Simulation summary

Compound	Symmetry	Case	Functional	net magnetic moment μ [Bohr magnetons per atom]
Cr₂GaC	C2/m	-	PBEsol+SOC	0.48
CoPtCu₁₀	C2/m	at 1.5 GPa	WC	0.10
Fe₂Co	P3̄m1	(0001)-plane biaxial strain: +3%, cell clamped out of plane	r²SCAN	2.46
Co₅Si	Cmmm	-	PBEsol+SOC	0.93